Computed values

According to r2SCAN+U, MnNaCs<sub>2</sub>Br<sub>6</sub> (space group I4/mmm, tetragonal) has an enthalpy of formation of -1.57 eV per atom.